First-principles data

Calculations on the (130) surface of Bi3InS6 in Cmc21 (ending in S over BiS) with r2SCAN+rVV10 yield a mean tensile surface stress (τ11 + τ22)/2 of 0.1 N/m.
Calculations on the (021) surface of Y2Mg in Cmcm (ending in Mg over Y) with DFT (r2SCAN) yield a mean tensile surface stress (τ11 + τ22)/2 of 1.2 N/m.
With DFT (r2SCAN), we obtain for the (001) surface of Ba8NiPdAu2 in P2/m (ending in half a plane of Au over 2 Ba) a mean tensile surface stress (τ11 + τ22)/2 of 0.0 N/m.
With DFT (r2SCAN), we obtain for the (010) facet of Ba8CuIn2 in C2/m (Ba8CuIn2-terminated, with Ba8CuIn2 beneath) a mean tensile surface stress (τ11 + τ22)/2 of 0.3 N/m.